Sr2GeNAs (space group P21/m), (010)-oriented surface, 3.9 Å film by PET-MAD-S 1.6 (machine-learned potential) → surface energy σ 0.48 J/m²
La2InGa (space group Fm-3m), (110) surface, 13.5 Å film by HSE12 (remark: doubtful: it includes the strain energy of another functional's geometry) → surface energy σ 0.92 J/m²
Cs2PbCl2Br2 (space group I4/mmm), (100)-oriented surface, 5.6 Å film by r²SCAN → surface energy σ 0.12 J/m²
orthorhombic lanthanum yttriate, (100)-oriented surface, 12.1 Å film by HSE06 → surface energy σ 1.03 J/m²
CaMg5P4 (space group P-3m1), (11-20)-oriented surface, 6.3 Å film by HSE06 → surface energy σ 1.00 J/m²
Ba2SrMg (space group P4mm), (110)-oriented surface, 6.0 Å film by r2SCAN+SOC (remark: doubtful: it includes the strain energy of another functional's geometry) → surface energy σ 0.35 J/m²
AlB2-type chromium diboride, (10-11)-oriented surface, 3.9 Å film by HSE06 (remark: doubtful: it includes the strain energy of another functional's geometry) → surface energy σ 2.53 J/m²
SrOs2O6 (space group P-31m), (10-11)-oriented surface, 13.6 Å film by HSE06 (remark: doubtful: it includes the strain energy of another functional's geometry) → surface energy σ 0.40 J/m²
CuInSn (space group F-43m), (110)-oriented surface, 17.8 Å film by GGA-PBEsol → surface energy σ 0.69 J/m²
La3NiIn3Ge2 (space group P-62m), (10-10) surface, 12.9 Å film by r²SCAN → surface energy σ 0.85 J/m²
CaIr2In7 (space group I4/mmm), (100)-oriented surface, 9.1 Å film by HSE06 (remark: doubtful: it includes the strain energy of another functional's geometry) → surface energy σ 0.87 J/m²
CsHg2GaTe4 (space group I222), (001)-oriented surface, 14.1 Å film by PET-OMat-S (machine-learned potential) → surface energy σ 0.06 J/m²
ScZrSe (space group P4/nmm), (110)-oriented surface, 10.7 Å film by PET-OMat-S (machine-learned potential) → surface energy σ 0.87 J/m²
cobalt monoaluminide (space group P213), (001)-oriented surface, 4.5 Å film by LDA (remark: doubtful: it includes the strain energy of another functional's geometry) → surface energy σ 2.28 J/m²
ZrTi6Ge4 (space group R-3m), (0001)-oriented surface, 14.0 Å film by HSE06 (remark: doubtful: it includes the strain energy of another functional's geometry) → surface energy σ 1.93 J/m²
Ti2Al (space group P-62m), (10-10)-oriented surface, 8.7 Å film by PET-OMat-S (machine-learned potential) → surface energy σ 1.67 J/m²